Calculated properties

With r²SCAN+rVV10, we obtain for SrCaMgSbP [Cmc21, orthorhombic] a B0 of 44 GPa.
Calculations on SrAt2·2H2O [C2/c, monoclinic] with r²SCAN yield an absolute value of eQV_zz/h at the oxygen nucleus of 8.18 MHz, a highest O NQR frequency of 2.23 MHz, an electric field gradient (EFG) Vzz at astatine nuclei of -13.8 ×10²¹ V/m² and a ηQ(At) of 0.96.
Calculations on LiTaO3 [Pnma, orthorhombic] with r²SCAN yield a density of states effective mass for electrons of 1.3 m_e, a CB effective density of states at 300 K of 3.7e+19 cm^-3, an energy difference between the first and second conduction bands of 0.00 eV, a hole effective mass mh* of 3.0 m_e, a DOS effective mass m*_DOS (holes) of 12 m_e and a hole effective density of states (Nv) at 300 K of 1e+21 cm^-3.
With r²SCAN, we obtain for SmO(OH) [P21/m, monoclinic] a heat of formation of -2.80 eV/atom.
With HSE, we obtain for KNa2InCl4 [P2/m, monoclinic] a computed energy gap of 3.64 eV.
Calculations on Gd2Tl [P63/mmc, hexagonal] with r²SCAN yield an unscreened Drude plasma frequency ħω_p of 2.06 eV, a solar energy absorption of an opaque layer of 49 %, a VLT (10 nm film) of 31 % and a mean imaginary part of the interband dielectric function from 800 to 2500 nm of 28.
With r²SCAN, we obtain for ordered ScMg1.5Zn1.5 [Pm, monoclinic] a DOS at EF of 0.46 per eV per atom.
Calculations on RbBiGeS4 [P21/c, monoclinic] with r²SCAN+rVV10 yield a b-axis hole mass mh,b of 1.2 m_e, a hole effective mass at 12° from the normal to the bc plane of 3.5 m_e and a hole effective mass at 12 degrees from the crystallographic c direction of 7.3 m_e.
With r²SCAN, we obtain for Cs3(B12H12)Br [R-3m, rhombohedral] a centre of gravity of the occupied Br 4p states with respect to the top of the valence band of -0.22 eV.
With r²SCAN+rVV10 shifted to the HSE06 gap, we obtain for NaY2PaS6 [R3, rhombohedral] an E_onset (direct absorption, α = 1/μm) of 3.38 eV, a computed absorption onset relative to the band gap of 0.03 eV, an E_onset (direct absorption, α = 10/μm) of 3.65 eV, an optical absorption coefficient for vertical transitions at a wavelength of 589 nm of 0.00 per μm and a η_max of an ideal 0.5 μm thick solar cell (direct transitions only) of 1.8 %.
With HSE, we obtain for SrAgZnF6 [C2/c] a size of the largest magnetic moment inside any silver atomic sphere of 0.64 μ_B.
With r²SCAN, we obtain for Tb6Ni2Sn [Immm, orthorhombic] an imaginary part of the interband dielectric function at 3 eV of 12 and an imaginary part of the interband dielectric function at 5 eV of 6.2.
Calculations on Yb2Pt [Pnma, orthorhombic] with r²SCAN yield a spectral width of the hyperbolic regime of 0.00 eV and a mean imaginary part of the interband dielectric function from 800 to 2500 nm of 37.
Calculations on NdRh4B4 [P42/nmc, tetragonal] with r²SCAN yield an electric field gradient (EFG) Vzz at rhodium nuclei of -2.96 ×10²¹ V/m², a ηQ(Rh) of 0.67, an electric field gradient (EFG) Vzz at boron nuclei of -0.40 ×10²¹ V/m², a ηQ(B) of 0.46, an absolute value of eQV_zz/h at the boron nucleus of 0.392 MHz and a highest B NQR frequency of 0.203 MHz.
Calculations on HfZr2IrAg2Al3 [Amm2, orthorhombic] with r²SCAN yield a reflectivity (450 nm) of 48 %, a reflectivity (550 nm) of 46 %, a reflectivity (633 nm) of 48 % and a reflectivity (650 nm) of 50 %.
With r²SCAN+rVV10, we obtain for Ba2MnZrS5 [Cmc21, orthorhombic] a B0 of 50 GPa.